Simulation summary

Calculations on gaseous SBr⁺ (triplet, cation of: sulfur monobromide) with PBE0-D3(BJ)//ωB97X-D3(BJ) (remark: the singlet is spin-contaminated, so the true gap is probably about twice this) yield an electronic energy of the singlet relative to the triplet of 0.28 eV.